Simulation summary

| Compound | Symmetry | System | Theory | Result | expt. |
|---|---|---|---|---|---|
| NiTi<sub>2</sub>O<sub>5</sub> | C2/c, monoclinic | - | r2SCAN, with HSE06's ε∞ | maximum phonon frequency ω<sub>max</sub> at Γ (with NAC) 897 cm^-1; static birefringence 2.20 | - |
| Ti<sub>3</sub>Mo<sub>4</sub>C<sub>7</sub>(10-11) slab | R3m, rhombohedral | - | DFT-r2SCAN | surface energy γ 3.05 J m⁻² | - |
| ZnAl<sub>2</sub>GeN<sub>4</sub> | I-42m, tetragonal | temperature: 300 | Boltzmann equation in r2SCAN | κ<sub>l</sub>,avg at T = 300 K (r²SCAN) 80.6 W/m-K; lattice thermal conductivity along the least conductive direction at 300 K (BTE, r2SCAN) 75.83 W/m-K; lattice thermal conductivity anisotropy ratio κ<sub>max</sub>/κ<sub>min</sub> at 300 K (BTE, r2SCAN) 1.09; r2SCAN Boltzmann-equation mean phonon linewidth relative to frequency at 300 K 0.43 %; proportion of κ<sub>L</sub> due to wave-like phonon tunnelling at 300 K (Boltzmann equation, r2SCAN) 0.22 % | - |
| Cu<sub>8</sub>AlGe | P2<sub>1</sub>, monoclinic | - | DFT-r2SCAN | formation energy per atom -0.06 eV/atom | - |
| MgPt<sub>3</sub>O<sub>6</sub> | Cmmm, orthorhombic | - | DFT-r2SCAN | r2SCAN full-QHA average linear CTE at 300 K 6.0 10⁻⁶/K; degree of cancellation of the positive thermal expansivity contribution by negative-γ phonon modes at T = 300 K (r2SCAN meta-GGA) 0.00 % | - |
| Nb5Se4 | I4/m | - | DFT-r2SCAN | shear modulus 55 GPa; E 143 GPa | - |
| WO<sub>3</sub> | P2<sub>1</sub>2<sub>1</sub>2<sub>1</sub>, orthorhombic | - | DFT-r2SCAN | calculated E<sub>g</sub>^dir 2.15 eV | WO3 (P21/c): smallest direct gap = 3.5 eV (direct optical gap, photoelectrochemical) |
| Sr2PtAu | Fm-3m | - | r2SCAN+rVV10 | formation energy per atom -0.77 eV/atom | - |
| Fe<sub>2</sub>CoRh | Fm-3m, cubic | - | DFT-r2SCAN | volume per atom 12.5 Å³ per atom | - |
| rhombohedral GeSe | R3m | - | DFT-HSE06 | calculated band gap 0.65 eV | GeSe (orthorhombic, Pnma): band gap = 1.16 eV |
| Ba<sub>4</sub>PbBi<sub>2</sub>HfO<sub>12</sub> | R-3, rhombohedral | - | DFT-r2SCAN | formation energy per atom -2.36 eV/atom | - |
| LiPd<sub>3</sub>H<sub>4</sub> | Pbam, orthorhombic | - | a learned potential, harmonic, on a structure that the potential relaxed and DFT didn't | minimum optical mode frequency at Γ from a machine-learning force field (MLFF, imaginary modes negative) 24 cm^-1; highest Γ-point phonon frequency without LO-TO splitting (machine-learning potential) 989 cm^-1; lowest cell-doubling zone-boundary phonon frequency (MLIP, imaginary modes shown as negative) -66 cm^-1; MLIP minimum phonon frequency ω<sub>min</sub> (negative if imaginary, otherwise 0) -66 cm^-1; maximum phonon frequency (machine-learning potential) 990 cm^-1 | - |
| BeGeP<sub>2</sub> | Pmma, orthorhombic | - | DFT-HSE06 | calculated band gap 0.20 eV | - |
| Al<sub>2</sub>Zr<sub>5</sub>O<sub>13</sub> | P2/m, monoclinic | - | r2SCANh | volume per atom 17.7 Å³ per atom | - |
| cubic diamond (C) | - | - | r2SCAN+rVV10 with the gap of HSE06, with independent particles | largest principal refractive index in the long-wavelength limit 2.30; single-oscillator energy E<sub>0</sub> 12.4 eV | - |
| AgCuCdSiSe4 | I-4 | - | DFT-HSE06 | volume per atom 24.2 Å³ per atom | - |
| MgCu<sub>2</sub>HgSn<sub>2</sub> | P-4m2, tetragonal | - | DFT-r2SCAN | calculated band gap 0.00 eV | - |
| Tc<sub>3</sub>O<sub>8</sub> | Cmmm, orthorhombic | - | DFT-r2SCAN | bulk modulus K 230 GPa | - |
| B2O3 | Imm2 | - | DFT-HSE06 | net magnetization 0.00 Bohr magnetons per atom | - |
| KAsS<sub>2</sub> | C2/c, monoclinic | - | r2SCAN+rVV10 | formation energy per atom -0.75 eV/atom | - |
| Zr<sub>2</sub>TiO<sub>6</sub> | P4<sub>2</sub>/mnm, tetragonal | - | DFT-HSE06 | calculated E<sub>g</sub>^dir 4.32 eV; calculated E<sub>g</sub> (with SOC) 4.24 eV; crystal density 5.06 g/cm3; energy above the convex hull of competing phases 65 meV atom⁻¹ | - |
| La-123 (Ba<sub>2</sub>LaCu<sub>3</sub>O<sub>7</sub>) | - | - | DFT-r2SCAN | principal plasma energy ratio ħω_p,mid/ħω_p,max 0.52; α<sub>sol</sub> (flat surface) 72 %; T<sub>vis</sub> (daylight, 10 nm thick film) 68 %; localized surface plasmon resonance quality factor −ε<sub>1</sub>/ε<sub>2</sub> at 633 nm 0.00; reflectivity at 633 nm 21 %; reflectance difference between polarizations at 633 nm 12 points | - |
| Mo<sub>2</sub>CrB<sub>6</sub>P<sub>12</sub> | P-62m, hexagonal | temperature: 300 | Boltzmann equation in PET-MAD, on a structure that the potential relaxed and DFT didn't | average phonon thermal conductivity at 300 K from Boltzmann transport with an ML potential 67.84 W/m-K; BTE-calculated κ<sub>latt</sub> in the direction of easiest heat flow at 300 K (ML interatomic potential) 82.22 W/m-K; smallest principal value of the MLIP-based BTE lattice thermal conductivity tensor at 300 K 39.10 W/m-K; lattice thermal conductivity anisotropy ratio κ<sub>max</sub>/κ<sub>min</sub> at 300 K (BTE, machine-learned potential) 2.10; average lattice thermal conductivity without isotope scattering at 300 K from the Boltzmann transport equation with a machine-learned interatomic potential 73.49 W/m-K; mean relative phonon linewidth at 300 K (BTE, machine-learning potential) 0.21 % | - |
| ZrNb<sub>3</sub>N<sub>3</sub> | Pm-3m, cubic | - | DFT-PBEsol | volume per atom 12.1 Å³ per atom | - |